amorphous Si30Y6.1Ca4.5O30.9N28.5 / r2SCAN+rVV10 (remark: a learned potential made the glass) / κ_min (Cahill-Pohl, 300 K) 1.3 W m-1 K-1 / Cahill-Pohl minimum thermal conductivity at high temperature 1.6 W m-1 K-1 / vL 7.20 km/s / transverse sound speed cT 4.03 km/s
amorphous boron-nitrogen (74 at.% B and 26 at.% N, mass density 2.911 g cm⁻³) / r2SCAN+rVV10 (remark: a learned potential made the glass) / κ_min (Cahill-Pohl, 300 K) 1.9 W m-1 K-1 / Cahill-Pohl minimum thermal conductivity at high temperature 4.8 W m-1 K-1 / vL 13.8 km/s / transverse sound speed cT 8.45 km/s
amorphous (Si0.86Ti0.14)O2 / r2SCAN+rVV10 (remark: a learned potential made the glass; the cells have voids) / κ_min (Cahill-Pohl, 300 K) 0.99 W m-1 K-1 / Cahill-Pohl minimum thermal conductivity at high temperature 1.1 W m-1 K-1 / vL 5.56 km/s / transverse sound speed cT 3.26 km/s
amorphous (Hf0.56Ti0.44)O2 / r2SCAN+rVV10 (remark: a learned potential made the glass) / κ_min (Cahill-Pohl, 300 K) 0.98 W m-1 K-1 / Cahill-Pohl minimum thermal conductivity at high temperature 1.1 W m-1 K-1 / vL 4.98 km/s / transverse sound speed cT 2.66 km/s
amorphous indium-silicon-tellurium (12 at.% In, 20 at.% Si and 68 at.% Te) / r2SCAN+rVV10 (remark: a learned potential made the glass; its conductivities tend to be high) / κ_min (Cahill-Pohl, 300 K) 0.24 W m-1 K-1 / Cahill-Pohl minimum thermal conductivity at high temperature 0.24 W m-1 K-1 / vL 2.22 km/s / transverse sound speed cT 1.22 km/s
amorphous arsenic-tellurium-selenium (50 at.% As, 16 at.% Te and 34 at.% Se) / r2SCAN+rVV10 (remark: a learned potential made the glass; its conductivities tend to be high) / κ_min (Cahill-Pohl, 300 K) 0.26 W m-1 K-1 / Cahill-Pohl minimum thermal conductivity at high temperature 0.27 W m-1 K-1 / vL 2.23 km/s / transverse sound speed cT 1.17 km/s
amorphous Si30.6Sr10.5Al2.6O18N38.3 / r2SCAN+rVV10 (remark: a learned potential made the glass) / κ_min (Cahill-Pohl, 300 K) 1.2 W m-1 K-1 / Cahill-Pohl minimum thermal conductivity at high temperature 1.5 W m-1 K-1 / vL 6.87 km/s / transverse sound speed cT 3.98 km/s
amorphous Si-Al-P-O (cation ratio Si:Al:P = 54:31:15) / r2SCAN+rVV10 (remark: a learned potential made the glass) / κ_min (Cahill-Pohl, 300 K) 1.1 W m-1 K-1 / Cahill-Pohl minimum thermal conductivity at high temperature 1.2 W m-1 K-1 / vL 5.92 km/s / transverse sound speed cT 3.49 km/s
amorphous Si33.9Mg1.8O54.1N10.3 / r2SCAN+rVV10 (remark: a learned potential made the glass; the cells have voids) / κ_min (Cahill-Pohl, 300 K) 1.1 W m-1 K-1 / Cahill-Pohl minimum thermal conductivity at high temperature 1.4 W m-1 K-1 / vL 6.48 km/s / transverse sound speed cT 3.87 km/s
amorphous indium-arsenic-sulfur (18 at.% In, 44 at.% As and 38 at.% S) / r2SCAN+rVV10 (remark: a learned potential made the glass; its conductivities tend to be high) / κ_min (Cahill-Pohl, 300 K) 0.41 W m-1 K-1 / Cahill-Pohl minimum thermal conductivity at high temperature 0.42 W m-1 K-1 / vL 3.11 km/s / transverse sound speed cT 1.69 km/s
amorphous C57N19Si16B8 at 2.788 g/cm³ / r2SCAN+rVV10 (remark: a learned potential made the glass; the alloy has partly unmixed) / κ_min (Cahill-Pohl, 300 K) 1.8 W m-1 K-1 / Cahill-Pohl minimum thermal conductivity at high temperature 3.2 W m-1 K-1 / vL 11.6 km/s / transverse sound speed cT 6.64 km/s
amorphous Si22.8Al14O57N6.3 / r2SCAN+rVV10 (remark: a learned potential made the glass) / κ_min (Cahill-Pohl, 300 K) 1.3 W m-1 K-1 / Cahill-Pohl minimum thermal conductivity at high temperature 1.6 W m-1 K-1 / vL 7.02 km/s / transverse sound speed cT 4.06 km/s
amorphous Hf50Ti33W17 oxide / r2SCAN+rVV10 (remark: a learned potential made the glass) / κ_min (Cahill-Pohl, 300 K) 0.87 W m-1 K-1 / Cahill-Pohl minimum thermal conductivity at high temperature 0.95 W m-1 K-1 / vL 4.50 km/s / transverse sound speed cT 2.42 km/s
amorphous Ti-Al-Te-O (cation ratio Ti:Al:Te = 50:20:30) / r2SCAN+rVV10 (remark: a learned potential made the glass) / κ_min (Cahill-Pohl, 300 K) 0.96 W m-1 K-1 / Cahill-Pohl minimum thermal conductivity at high temperature 1.1 W m-1 K-1 / vL 5.02 km/s / transverse sound speed cT 2.81 km/s
amorphous Sn-In-Si-O (cation ratio Sn:In:Si = 52:38:10) / r2SCAN+rVV10 (remark: a learned potential made the glass) / κ_min (Cahill-Pohl, 300 K) 0.93 W m-1 K-1 / Cahill-Pohl minimum thermal conductivity at high temperature 1.0 W m-1 K-1 / vL 5.09 km/s / transverse sound speed cT 2.60 km/s
amorphous Ga26Ge12Te62 / r2SCAN+rVV10 (remark: a learned potential made the glass; its conductivities tend to be high) / κ_min (Cahill-Pohl, 300 K) 0.28 W m-1 K-1 / Cahill-Pohl minimum thermal conductivity at high temperature 0.28 W m-1 K-1 / vL 2.44 km/s / transverse sound speed cT 1.37 km/s
amorphous C60Si40 at 2.815 g/cm³ / r2SCAN+rVV10 (remark: a learned potential made the glass) / κ_min (Cahill-Pohl, 300 K) 1.7 W m-1 K-1 / Cahill-Pohl minimum thermal conductivity at high temperature 2.7 W m-1 K-1 / vL 10.6 km/s / transverse sound speed cT 6.71 km/s
amorphous (Zr0.51Si0.49)O2 / r2SCAN+rVV10 (remark: a learned potential made the glass) / κ_min (Cahill-Pohl, 300 K) 1.0 W m-1 K-1 / Cahill-Pohl minimum thermal conductivity at high temperature 1.2 W m-1 K-1 / vL 5.52 km/s / transverse sound speed cT 3.13 km/s
amorphous Zr54La46 oxide / r2SCAN+rVV10 (remark: a learned potential made the glass) / κ_min (Cahill-Pohl, 300 K) 0.85 W m-1 K-1 / Cahill-Pohl minimum thermal conductivity at high temperature 0.95 W m-1 K-1 / vL 5.07 km/s / transverse sound speed cT 2.54 km/s
amorphous Al-La-Hf-O (cation ratio Al:La:Hf = 75:18:7) / r2SCAN+rVV10 (remark: a learned potential made the glass) / κ_min (Cahill-Pohl, 300 K) 1.1 W m-1 K-1 / Cahill-Pohl minimum thermal conductivity at high temperature 1.4 W m-1 K-1 / vL 6.12 km/s / transverse sound speed cT 3.34 km/s
amorphous Zn49Sn29Al12Ga10 oxide / r2SCAN+rVV10 (remark: a learned potential made the glass) / κ_min (Cahill-Pohl, 300 K) 0.99 W m-1 K-1 / Cahill-Pohl minimum thermal conductivity at high temperature 1.1 W m-1 K-1 / vL 5.27 km/s / transverse sound speed cT 2.71 km/s
amorphous silicon-tellurium-selenium (9 at.% Si, 62 at.% Te and 29 at.% Se) / r2SCAN+rVV10 (remark: a learned potential made the glass; its conductivities tend to be high) / κ_min (Cahill-Pohl, 300 K) 0.24 W m-1 K-1 / Cahill-Pohl minimum thermal conductivity at high temperature 0.24 W m-1 K-1 / vL 2.18 km/s / transverse sound speed cT 1.17 km/s
amorphous Sn-Si-W-O (cation ratio Sn:Si:W = 50:30:20) / r2SCAN+rVV10 (remark: a learned potential made the glass) / κ_min (Cahill-Pohl, 300 K) 0.77 W m-1 K-1 / Cahill-Pohl minimum thermal conductivity at high temperature 0.83 W m-1 K-1 / vL 4.13 km/s / transverse sound speed cT 2.34 km/s
amorphous germanium-arsenic-sulfur (40 at.% Ge, 25 at.% As and 35 at.% S) / r2SCAN+rVV10 (remark: a learned potential made the glass; its conductivities tend to be high) / κ_min (Cahill-Pohl, 300 K) 0.47 W m-1 K-1 / Cahill-Pohl minimum thermal conductivity at high temperature 0.49 W m-1 K-1 / vL 3.42 km/s / transverse sound speed cT 1.95 km/s
amorphous Ge30Sb13As12Te45 / r2SCAN+rVV10 (remark: a learned potential made the glass; its conductivities tend to be high) / κ_min (Cahill-Pohl, 300 K) 0.29 W m-1 K-1 / Cahill-Pohl minimum thermal conductivity at high temperature 0.29 W m-1 K-1 / vL 2.48 km/s / transverse sound speed cT 1.38 km/s
amorphous arsenic-tellurium-selenium (31 at.% As, 17 at.% Te and 52 at.% Se) / r2SCAN+rVV10 (remark: a learned potential made the glass; its conductivities tend to be high) / κ_min (Cahill-Pohl, 300 K) 0.25 W m-1 K-1 / Cahill-Pohl minimum thermal conductivity at high temperature 0.25 W m-1 K-1 / vL 2.14 km/s / transverse sound speed cT 1.13 km/s
amorphous Hf54Zr27Y10Si9 oxide / r2SCAN+rVV10 (remark: a learned potential made the glass) / κ_min (Cahill-Pohl, 300 K) 0.95 W m-1 K-1 / Cahill-Pohl minimum thermal conductivity at high temperature 1.1 W m-1 K-1 / vL 5.10 km/s / transverse sound speed cT 2.64 km/s
amorphous germanium-tellurium-selenium (40 at.% Ge, 45 at.% Te and 15 at.% Se) / r2SCAN+rVV10 (remark: a learned potential made the glass; its conductivities tend to be high) / κ_min (Cahill-Pohl, 300 K) 0.28 W m-1 K-1 / Cahill-Pohl minimum thermal conductivity at high temperature 0.28 W m-1 K-1 / vL 2.40 km/s / transverse sound speed cT 1.32 km/s
amorphous arsenic-tellurium-selenium (5 at.% As, 58 at.% Te and 37 at.% Se) / r2SCAN+rVV10 (remark: a learned potential made the glass; its conductivities tend to be high) / κ_min (Cahill-Pohl, 300 K) 0.23 W m-1 K-1 / Cahill-Pohl minimum thermal conductivity at high temperature 0.23 W m-1 K-1 / vL 2.12 km/s / transverse sound speed cT 1.13 km/s
amorphous silver-germanium-tellurium-selenium (7 at.% Ag, 26 at.% Ge, 43 at.% Te and 24 at.% Se) / r2SCAN+rVV10 (remark: a learned potential made the glass; its conductivities tend to be high) / κ_min (Cahill-Pohl, 300 K) 0.29 W m-1 K-1 / Cahill-Pohl minimum thermal conductivity at high temperature 0.30 W m-1 K-1 / vL 2.50 km/s / transverse sound speed cT 1.35 km/s
amorphous Al25.5Y11Si5.9O39.1N18.4 / r2SCAN+rVV10 (remark: a learned potential made the glass) / κ_min (Cahill-Pohl, 300 K) 1.3 W m-1 K-1 / Cahill-Pohl minimum thermal conductivity at high temperature 1.6 W m-1 K-1 / vL 7.12 km/s / transverse sound speed cT 3.85 km/s
amorphous gallium-germanium-tellurium-selenium (17 at.% Ga, 45 at.% Ge, 12 at.% Te and 26 at.% Se) / r2SCAN+rVV10 (remark: a learned potential made the glass; its conductivities tend to be high) / κ_min (Cahill-Pohl, 300 K) 0.44 W m-1 K-1 / Cahill-Pohl minimum thermal conductivity at high temperature 0.46 W m-1 K-1 / vL 3.41 km/s / transverse sound speed cT 1.93 km/s